Simulation summary

## CsRbMg2P2 in P4mm
HSE06 results
theoretical band gap E_g: 2.21 eV

## Ca4AuSnN2 in Amm2, (110) face, 4.3 Å film
r²SCAN+D3(BJ) results
theoretical band gap E_g: 0.00 eV

## CsBeCl3 in C2/m
HSE12 results
theoretical band gap E_g: 7.40 eV

## BaIn2Ga in Amm2, (010) face, 5.0 Å film
HSE06 results
theoretical band gap E_g: 0.00 eV

## KGeVCl6 in P312, (11-20) surface, 6.5 Å film
LDA results
theoretical band gap E_g: 0.54 eV

## YbPt2B in P6222, (11-20) face, 8.9 Å film
HISS results
theoretical band gap E_g: 0.00 eV

## VMo4GeSi2 in I4/mcm
PBEsol+DMFT results
theoretical band gap E_g: 0.00 eV

## NbV7B8 in C2
HSE12s results
theoretical band gap E_g: 0.00 eV

## ZrMoSe4 in Cm
HSE06+D3(BJ) results
theoretical band gap E_g: 0.48 eV

## Zr3Ti3Ge2Si in P-62m, (10-10) surface, 12.1 Å film
HISS results
theoretical band gap E_g: 0.00 eV

## Ba5Sr4 in I4/mmm, (100) surface, 14.3 Å film
HSE06 results
theoretical band gap E_g: 0.00 eV

## IrGaGe2 in Cmcm
OFR2 results
theoretical band gap E_g: 0.00 eV

## YAuAgAl in F-43m, (110) face, 4.8 Å film
optB88-vdW results
theoretical band gap E_g: 0.00 eV

## CsAuTe2Se in C2/c, (010) face, 13.2 Å film
HSE06 results
theoretical band gap E_g: 1.55 eV

## Ti3GaN in P4/mbm, (100) surface, 8.5 Å film
HSE06 results
theoretical band gap E_g: 0.00 eV

## MoCoNi2Si5 in Imm2
r²SCAN+rVV10 results
theoretical band gap E_g: 0.00 eV